Experimentally, GaN (P63mc) has a thermal conductivity of 1.95 W/(cm K). At the Boltzmann equation in the hybrid HSE06 level, zinc-blende GaN (F-43m) (temperature: 300) shows an orientation-averaged phonon thermal conductivity at room temperature calculated with the HSE06 hybrid functional of 226.3 W m-1 K-1, a min. principal κ_L (300 K, BTE, HSE06) of 226.32 W m-1 K-1, a HSE06 Boltzmann-transport lattice thermal conductivity anisotropy (highest/lowest direction) at room temperature of 1.00, an avg. phonon linewidth/frequency (300 K, BTE, HSE06) of 0.16 % and a wave-like tunneling fraction of κ_L at room temperature from the Boltzmann transport equation with HSE06 of 0.59 %.